Computed values

rock-salt magnesium telluride, temperature: 900, bands: hse06, carriers: electrons, doping: 19 by AMSET without the carriers' screening of phonons (r2SCAN's bands fitted to HSE06's, with spin-orbit coupling) → Seebeck coefficient calculated with AMSET at 900 K and an electron concentration of 10¹⁹ cm⁻³ -346 μV K⁻¹, peak n-type thermoelectric power factor S²σ at 900 K from AMSET 12.4 μW/(cm K²), maximum n-type power factor along the best axis at 900 K (AMSET) 12.4 μW/(cm K²), n-type power factor anisotropy at 900 K (AMSET, best-axis peak over worst-axis value at the same doping) 1.0, maximum n-type thermoelectric figure of merit at 900 K for an assumed κ_L 0.67
Zr2TiS3Br3 (space group #59) by r2SCAN+rVV10 → volumetric mass density 4.45 g/cm3, formation energy with respect to competing phases 25 meV atom⁻¹, cohesive energy 5.08 eV atom⁻¹, D(E_F) 0.39 per eV per atom
intermetallic Sr2In (space group #62), spin-orbit: if heavy by isotropic Eliashberg theory in r2SCAN → isotropic Eliashberg T_c 0.1 K
Na6LiSc14As7S14 (space group #147) by r2SCAN+rVV10 → shear elastic modulus 45 GPa, E 111 GPa
magnesium cadmium zinc phosphide (MgCdZn2P4) (space group #4) by r²SCAN → shear elastic modulus 40 GPa, E 100 GPa
lithium carbide (LiC6) (space group #194) by phonons alone in r2SCAN, at 300 K → electron mean free path λ at 300 K (r2SCAN) 33.6 nm
calcium lanthanum oxide (CaLaO2) (space group #227) by r²SCAN → lowest plasma energy ħω_p over all polarisations 3.66 eV, middle principal plasma frequency normalised by the highest 1, flat-surface solar absorptance 51 %, luminous transmittance in daylight (10 nm film) 79 %, plasmonic figure of merit −ε′/ε″ at 633 nm 0.21, spectral reflectance at 633 nm 32 %
barium silver antimonide (BaAgSb) (space group #194), (10-13) face by r²SCAN (remark: perhaps lowered by a distortion) → E_surf 0.67 J/m^2